First-principles data

- wurtzite AlN (P63mc), O on N's site next to Y on Al's site, charge 0, spin 1/2, about C1 symmetry, nucleus: N with 4 Al at 1.87 to 1.90 Å, 1.9 Å from the atom with the most spin: DFT-HSE06 (remark: this charge is never the stable one) principal ¹⁴N hyperfine value (smallest in size) 33.5 MHz, principal ¹⁴N hyperfine value (middle in size) 33.7 MHz, principal ¹⁴N hyperfine value (largest in size) 40.1 MHz, core-polarization part of the isotropic ¹⁴N hyperfine coupling -1.43 MHz